DFT results

[BEEF-vdW on rescaled rev-vdW-DF2 geometries] subsurface O_i in Pt(111), weakest-bound O at 10.6 atoms/nm² (5/cell), most stable site at 2.15–4.3 Å depth, others still adsorbed (remark: the same calculation in rev-vdW-DF2 missed its lab check on pure metals; the layer reconstructs the surface, and other reconstructions may be lower; a whole plane shifted sideways, so it may depend on the slab's size; metastable, as a structure with a displaced host atom lies lower): relative energy (on-surface oxygen taken as zero) = 1.57 eV
[rev-vdW-DF2] O at a subsurface interstitial site of FM Co(0001), weakest-bound O at 4.2 atoms/nm² (2/cell), most stable site at 2.15–4.3 Å depth, others still adsorbed (remark: this method missed its lab check on pure metals): relative energy (on-surface oxygen taken as zero) = 2.47 eV